DFT results

Within SevenNet-0 (machine-learned potential), Sc$_2$HfSe$_4$ (Cmmm) is found to have a volume of 22.7 Å³ per atom. KAg$_3$HfSe$_4$ (P$\bar{4}$3m) was studied in PBEsol+SOC, where its lowest q = 0 optical phonon frequency ν$_{opt}$ (minus sign if imaginary) equals 40.14 cm^-1. Within DFT-r2SCAN, CsSiSe$_3$ (P$\bar{1}$) is found to have a calculated E$_g$ (direct) of 1.891 eV. RbBaSrO$_6$I (R3) was studied in DFT-PBEsol, where its m$_e$* equals 0.60 m0. Sc$_4$TiVPt$_6$ (C2/m) was studied in DFT-r2SCAN, where its mean distance between the Pt site and its first-shell neighbors equals 2.954 Å. Au$_3$Zn (P6$_3$/mmc) was studied in MACE-MPA-0 (machine-learned potential), where its enthalpy of formation equals -0.13 eV per atom. ZnMg3SeTe2S (Pm) was studied in DFT-PBEsol, where its average ε$_∞$ equals 5.826 and its long-wavelength index of refraction (isotropic average) equals 2.414. Within DFT-PBEsol, BiGaF6 (R-3) (remark: without LO-TO splitting) is found to have a top zone-centre optical mode of 573 cm^-1. Cd$_2$OS (P3m1) was studied in DFT-HSE06, where its volume equals 20.6 Å³ per atom. WPd2Ag (P4/mmm) was studied in DFT-HSE06, where its compression modulus equals 176 GPa. Na$_5$BiF$_8$ (C2/m) was studied in WC, where its calculated energy gap equals 4.91 eV. Within PET-OMAD-S+D3(BJ) (machine-learned potential), CdHgMg$_5$S$_7$ (R3m) is found to have an enthalpy of formation of -1.19 eV per atom. Within rVV10, SrLa$_2$O$_4$ (C2/m) (remark: without LO-TO splitting) is found to have a top zone-centre optical mode of 547 cm^-1. Within rVV10, GeS₅Sc₂Sn (R3m, No. 160) is found to have a lowest q = 0 optical phonon frequency ν$_{opt}$ (minus sign if imaginary) of 27.47 cm^-1. ordered Cs$_{1.5}$Rb$_{0.5}$Te (P$\bar{4}$m2) was studied in r2SCAN+D3(BJ), where its ε$_s$ equals 5.7. NbMo$_2$In$_9$ (Fmmm) was studied in rVV10, where its net magnetic moment μ equals 0.14 μ_B/atom. Within DFT-r2SCAN, Ru$_2$Al$_3$ (I4/mmm) is found to have a ρλ figure of merit for c-axis transport of 32.20 10⁻¹⁶ Ω m². Within PET-OMat-S (machine-learned potential), zinc-blende GaAs (F-43m) is found to have an average lattice thermal conductivity at 300 K of 31.59 W/mK and a Tr(κ$_L$)/3 at 300 K with zero isotopic mass variance of 32.22 W/mK. In the lab, GaAs (F-43m) shows a thermal conductivity of 0.46 W/(cm K) (300 K). GaAl$_2$As$_2$P (Cm) was studied in DFT-r2SCAN (remark: doubtful), where its m$_e$* equals 0.33 m0. ordered Al$_{1.5}$Ga$_{0.5}$O$_3$ (Pc) was studied in DFT-r2SCAN (remark: without LO-TO splitting), where its top zone-centre optical mode equals 795 cm^-1. Within DFT-HSE06, Sr$_2$Ni$_2$Si$_5$Ge (Amm2) (under 4 GPa) is found to have a DOS within ~0.2 eV of E$_F$ of 0.243 states/eV per atom. Sc$_2$RhPd (P4/mmm) was studied in MACE-MPA-0 (machine-learned potential), where its volume equals 17.4 Å³ per atom. BePbSb$_2$ (I$\bar{4}$2d) (biaxially strained by +2% in the (100) plane, cell otherwise fixed) was studied in PET-OMAD-S (machine-learned potential), where its E$_{strained}$ − E$_{unstrained}$ equals 6.736 meV atom⁻¹ and its half-trace of the in-plane stress tensor (compression negative) equals 1.817 GPa. Within BEEF-vdW, TiRuPdPt (Pmmm) is found to have a DOS within ~0.2 eV of E$_F$ of 0.952 states/eV per atom and a Fermi velocity averaged over the Fermi surface of 3.319 10⁵ m/s.